{"formula": "Ge4As2Te7 (0001) (R-3m) covered by Co2FeAl (111) (Fm-3m)", "xc": "r²SCAN+rVV10 with HSE06 band edges", "remark": "this method failed a lab check: a barrier's change between two metals on one substrate", "n-type SBH [eV]": -0.08}
{"formula": "Ho on CdTe(001)", "xc": "r²SCAN with HSE06 band edges", "remark": "this method failed a lab check: a barrier's change between two contacts on one III–V crystal; this method failed a lab check: a barrier's change between two nitrides or other such compounds on Si or Ge; 4f levels left out", "n-type SBH [eV]": -0.19, "p-type SBH [eV]": 1.43}
{"formula": "Bi2S3 (100) (Pnma) covered by Rh2P (110) (Fm-3m)", "xc": "r²SCAN+rVV10 with HSE06 band edges", "remark": "this method failed a lab check: a barrier's change between two metals on one substrate", "n-type SBH [eV]": -0.07}
{"formula": "Sn (100)/lithium niobate-structured LiTaO3 (11−20)", "xc": "r²SCAN+rVV10 with HSE06 band edges", "n-type SBH [eV]": 1.30}
{"formula": "Ni2In on InAlAs2(001)", "xc": "r²SCAN with HSE06 band edges", "remark": "this method failed its lab check", "n-type SBH [eV]": 0.61, "p-type SBH [eV]": 0.75}
{"formula": "MgSc2S4 (100) (Fd-3m) covered by Cd (0001) (P63/mmc)", "xc": "r²SCAN+rVV10 with HSE06 band edges", "remark": "this method failed a lab check: a barrier's change between two metals on one substrate", "n-type SBH [eV]": 0.29}
{"formula": "BiSe2 (100) (C2/m) covered by ErMg (110) (Pm-3m)", "xc": "r²SCAN+rVV10 with HSE06 band edges", "remark": "this method failed a lab check: a barrier's change between two metals on one substrate; 4f levels left out", "n-type SBH [eV]": 0.70, "p-type SBH [eV]": 0.01}
{"formula": "Nb3Ge deposited on CdZnTe2 (110)", "xc": "r²SCAN with HSE06 band edges", "remark": "this method failed its lab check", "n-type SBH [eV]": 0.66, "p-type SBH [eV]": 0.81}
{"formula": "TiN (001)/lithium niobate-structured LiTaO3 (11−20)", "xc": "r²SCAN+rVV10 with HSE06 band edges", "n-type SBH [eV]": 0.98}
{"formula": "Ti3C2Cl2–1L-PbI2 interface", "xc": "r²SCAN+rVV10 with HSE06 band edges", "remark": "this method failed a lab check: a barrier's change between two contacts, against spectra", "n-type SBH [eV]": 0.199}
{"formula": "Er on InGaP2(001)", "xc": "r²SCAN with HSE06 band edges", "remark": "this method failed a lab check: a barrier's change between two contacts on one III–V crystal; this method failed a lab check: a barrier's change between two nitrides or other such compounds on Si or Ge; 4f levels left out", "n-type SBH [eV]": 0.42, "p-type SBH [eV]": 1.32}
{"formula": "VN (100)–1L-PbI2 interface", "xc": "r²SCAN+rVV10 with HSE06 band edges", "remark": "this method failed a lab check: a barrier's change between two contacts, against spectra", "n-type SBH [eV]": -0.439}
{"formula": "GaN covered by a-Al0.9In0.1O1.5", "xc": "r²SCAN with hybrid band edges", "remark": "a learned potential made the glass; this method failed a lab check: barrier for electrons", "electron injection barrier [eV]": 1.62}
{"formula": "ZnAs (010) (Pbca) covered by WC (10-11) (P-6m2)", "xc": "r²SCAN+rVV10 with HSE06 band edges", "remark": "this method failed a lab check: a barrier's change between two metals on one substrate", "n-type SBH [eV]": 0.75, "p-type SBH [eV]": 0.16}
{"formula": "BiOF (001) (P4/nmm) covered by PdCu3 (100) (Pm-3m)", "xc": "r²SCAN+rVV10 with HSE06 band edges", "remark": "this method failed a lab check: a barrier's change between two metals on one substrate", "n-type SBH [eV]": 0.84}
{"formula": "Bi12SiO20 (110) (I23) covered by Ti5Si3 (10-10) (P63/mcm)", "xc": "r²SCAN+rVV10 with HSE06 band edges", "remark": "this method failed a lab check: a barrier's change between two metals on one substrate", "n-type SBH [eV]": 1.92}